{"formula": "4H-SiC", "sg": "P63mc, #186", "case": "S at the C position (S_C), on the hexagonal site of C, net spin 0 μB at charge +2 and 1 μB at charge +1", "xc": "HISS", "remark": "this method missed its lab check", "trap level E_t − E_v (1+/2+) [eV]": 2.99, "trap depth E_c − E_t (1+/2+) [eV]": 0.69}